First-principles data

Task: estimate the PBE+D3(BJ) result for a neutral lead vacancy in 2H-lead(II) iodide (-0.75% biaxial strain in the (0001) plane, 27-atom supercell).
Answer: mean outward shift of the defect site's first shell of neighbours -0.047 Å and largest shift of a host atom 0.126 Å

Q: What does DFT-PBE give for a neutral tin vacancy in C<sub>5</sub>Si<sub>4</sub>Sn in I-4m2, #119 (50-atom supercell)?
A: The mean outward shift of the defect site's first shell of neighbours is -0.095 Å and the largest shift of a host atom is 0.243 Å.

Q: What does PBE+D3(BJ) give for a neutral Bi vacancy (next to 6 Se) in laitakarite (Bi4Se3) in R-3m (28-atom cell)?
A: The mean outward shift of the defect site's first shell of neighbours is 0.059 Å and the largest shift of a host atom is 0.309 Å.

Task: estimate the DFT (r2SCAN) result for a neutral O vacancy (3-fold site) in ZnCdTi2O6 in R3 (40-atom cell).
Answer: mean outward shift of the defect site's first shell of neighbours -0.092 Å and largest shift of a host atom 0.635 Å